| Crystal | Space group | Method | 400–700 nm absorption cross section per volume of a sphere in water in the small-particle limit [μm²/μm³] | 700–1350 nm absorption cross section per volume of a sphere in water in the small-particle limit [μm²/μm³] |
|---|---|---|---|---|
| Ca3Ni6SiB2 | R-3m | r²SCAN | 24 | 5.9 |
| orthorhombic PaRuB4 | Cmmm | r²SCAN | 11 | 5.8 |
| orthorhombic ScMg2 | Cmcm | r²SCAN | 19 | 5.6 |
| monoclinic TlCuScS3 | P21/m | r²SCAN | 5.4 | 8.4 |